V$_2$MoO$_6$(001) surface (P4$_2$/mnm, #136), 12.3 Å film / DFT-HSE06 / density of electronic states g(E) within roughly 0.2 eV on either side of the Fermi level: 0.087 states/eV per atom / spin polarization P close to the Fermi level: 98.37 % / highest spin moment of any atom: 1.532 μ_B